According to r²SCAN, tetragonal IrPd2Pt9 (P4/mmm) has a volume of 15.1 Å³ per atom.
According to r2SCAN+rVV10, monoclinic V2SiTe4 (P21/c) has an energy above hull of 67 meV/atom, a cohesive energy of 3.94 eV/atom, a density of 6.26 g/cm³ and a formation energy with spin-orbit coupling of -0.401 eV/atom.
According to r²SCAN, tetragonal HfVSi (I4/mmm) has a mean Bader basin volume (Hf) of 14.8 Å³, a mean Bader basin volume (V) of 12.2 Å³ and a mean Bader basin volume (Si) of 20.8 Å³.
According to r2SCAN+rVV10, C16H14N2S3 (P-1) has an electron effective mass of 6.40 electron masses.
According to r²SCAN, tetragonal Li5HgCd4 (P4/mmm) has a unscreened plasma energy of free electrons of 7.76 eV, a lowest plasmon of 8.58 eV, a plasmonic quality −ε1/ε2 at 633 nm of 1.5, a sunlight absorbed by an opaque piece of 17 %, a daylight through a 10 nm film of 24 % and a width of hyperbolic range of 0.00 eV.
According to r²SCAN, tetragonal HfCu2 (I4/mmm) has a resistivity times mean free path along worst axis of 43.5 ×10⁻¹⁶ Ω m².
According to r2SCAN+rVV10, C10H12ClNO3 (P21) has an elastic constant (C11) of 25.3 GPa, an elastic constant (C12) of 10.5 GPa, an elastic constant (C13) of 14.7 GPa, an elastic constant (C22) of 15.7 GPa, an elastic constant (C23) of 11.0 GPa and an elastic constant (C33) of 33.0 GPa.
At the r²SCAN level, La4YIn5 (P4/mmm) shows a reflectance (450 nm) of 59 %, a reflectance (550 nm) of 61 %, a reflectance (633 nm) of 59 % and a reflectance (650 nm) of 60 %.